Calculated properties

As vacancy near the interface of Al2O3 on As-terminated In0.5Ga0.5As(001), 9.7 Å into the In0.5Ga0.5As from interface 1, the upper As-terminated (001) face of In0.5Ga0.5As against Al2O3, at a site bonded to 2 Ga + 2 In, Fermi level at the VBM of In0.5Ga0.5As, against grey As
functional: HISS
remark: one site in one model; not checked against measurements
formation energy (charge +3): 2.60 eV
formation energy (charge +2): 2.74 eV
formation energy (charge +1): 2.32 eV
formation energy (charge 0): 3.30 eV
formation energy (charge -2): 5.63 eV

TaI2/Al3Ta(110) (Al-terminated, Al precoverage 17.2 nm⁻²), 1.4 nm² cell
functional: rev-vdW-DF2
remark: this method missed its lab check on clean surfaces; the surface itself rearranges; an adsorbed state may be short-lived
formation energy (against Ta(s), HI(g) and H2(g)): -2.11 eV
change in adsorption energy from the clean surface (positive if weaker): 0.41 eV

CH2C(C)CH adsorbed on Al-terminated D023-ZrAl3(110)
functional: RPBE//rev-vdW-DF2
remark: the same calculation in rev-vdW-DF2 missed its lab check
formation energy (against CH4(g) and H2(g)): 5.66 eV

Al(CH3CH(CH2)CH3)(dmap) adsorbed on Al-terminated Ni2Al3(10-11), dmap: 1-dimethylamino-2-propoxide
functional: r²SCAN+rVV10//rev-vdW-DF2
remark: the same calculation in rev-vdW-DF2 missed its lab check
formation energy (against Al(s), CH4(g), H2O(g), NH3(g) and H2(g)): 4.53 eV

AlCl2 adsorbed on Al/Ir-terminated IrAl(110) precovered with 11.7 F per nm², 1.02 nm² cell
functional: RPBE//rev-vdW-DF2
remark: the same calculation in rev-vdW-DF2 missed its lab check on clean surfaces; the surface itself rearranges; an adsorbed state may be short-lived; the layer has a lower arrangement that the search missed; may include a further rebuilding of the surface
formation energy (against Al(s), HCl(g) and H2(g)): -3.75 eV

SiHCl2 on the Si-terminated (10-12) surface of TaSi2 precovered with 17.7 Ta/nm², 1.53 nm² cell
functional: r²SCAN+rVV10//rev-vdW-DF2
remark: the same calculation in rev-vdW-DF2 missed its lab check on clean surfaces; an adsorbed state may be short-lived; the layer has a lower arrangement that the search missed
formation energy (against HCl(g), SiH4(g) and H2(g)): -4.25 eV

Al(ads) on Mo(110) predosed with Al to 14.3 atoms per nm², 1.75 nm² cell
functional: RPBE//rev-vdW-DF2
remark: the same calculation in rev-vdW-DF2 missed its lab check on clean surfaces
formation energy (against Al(s)): 0.04 eV

H at an interstitial site in amorphous Sn-Zn oxide (Sn:Zn = 1:1 at. ratio), mean over 5 sites with 1 Sn around the site, Fermi level at the conduction band minimum, against ½H2
functional: HSE
remark: a learned potential made the glass; not checked against measurements
formation energy (charge -1, counting only the hydride at -1): 1.25 eV

COOH on the Si/Ti-terminated C54 TiSi2(131) surface (a < b < c setting)
functional: RPBE//rev-vdW-DF2
remark: the same calculation in rev-vdW-DF2 missed its lab check
formation energy (against H2O(g), CH4(g) and H2(g)): 1.63 eV

Cu(CH3CH(CH2)CH3) adsorbed on Al/Cu-terminated θ-CuAl2(101)
functional: r²SCAN+rVV10//rev-vdW-DF2
remark: the same calculation in rev-vdW-DF2 missed its lab check; a bond is so stretched that an adsorbate may be little more than its pieces
formation energy (against Cu(s), CH4(g) and H2(g)): 2.40 eV

Co/Si-terminated CoSi2(110) with adsorbed CHCHNH
functional: optB88-vdW//rev-vdW-DF2
remark: the same calculation in rev-vdW-DF2 missed its lab check
formation energy (against CH4(g), NH3(g) and H2(g)): 1.38 eV

CCH2CHCCCHCHC adsorbed on Ir(100)
functional: rev-vdW-DF2
remark: this method missed its lab check
formation energy (against CH4(g) and H2(g)): 6.64 eV

SiHCl2_ad on the NiSi(111) facet terminated by both Ni and Si and already bearing CH2CHCH2 at a surface density of 1.7 nm⁻², 1.16 nm² cell
functional: r²SCAN+rVV10//rev-vdW-DF2
remark: the same calculation in rev-vdW-DF2 missed its lab check on clean surfaces
formation energy (against HCl(g), SiH4(g) and H2(g)): -2.86 eV
change in adsorption energy from the clean surface (positive if weaker): -0.05 eV

Al/Ru-terminated RuAl(110) with adsorbed CHOH
functional: rev-vdW-DF2
remark: this method missed its lab check
formation energy (against CH4(g), H2O(g) and H2(g)): 0.96 eV

missing oxygen atom near the interface of o-HfO2(100) on a-Al2O3, 2.8 Å into the orthorhombic HfO2 from interface 2, at a site bonded to 4 Hf, Fermi level at the VBM of orthorhombic HfO2, against O2 molecules
functional: HSE
remark: one site in one model; a nearby site is lower; a lower state of another sort isn't counted; not checked against measurements
formation energy (charge +2): -1.34 eV

SiH3SiH2 adsorbed on (112)-oriented, Si-terminated tetragonal MoSi2 after prior adsorption of 8.1 Cl atoms/nm², 1.24 nm² cell
functional: r²SCAN+rVV10//rev-vdW-DF2
remark: the same calculation in rev-vdW-DF2 missed its lab check on clean surfaces; the surface itself rearranges; the layer rearranges into a higher form than its reference, and a lower one may exist; the layer has a lower arrangement that the search missed; may include a further rebuilding of the surface
formation energy (against SiH4(g) and H2(g)): 0.30 eV
change in adsorption energy from the clean surface (positive if weaker): 1.26 eV